formula; symmetry; case; method; remark; axial hyperfine parameter b of ⁹¹Zr (defined by A∥ = a + 2b) [MHz]
monoclinic ZrO2; P2_1/c; V_O-N_O pair, charge 0, spin 1/2, on the O site with 4 Zr at a mean 2.21 Å and the O site with 3 Zr at a mean 2.09 Å, about C1 symmetry, nucleus: Zr with 6 O at 2.08 to 2.28 Å and 1 N at 2.21 Å, 6.23 Å from the atom with the most spin; r2SCAN on HSE06 geometries; "hardly checked against measurements for such a metal; the orbital term is left out, and may be large; the isotropic part lacks core polarization; in a test radical the isotropic part was over 25% off the all-electron value"; -0.94